Simulation summary

| crystal | symmetry | theory | formation energy [eV atom⁻¹] |
|---|---|---|---|
| Cu2 Ra1 Sn1 Te4 | P3$_1$21 | r²SCAN+rVV10 | -0.59 |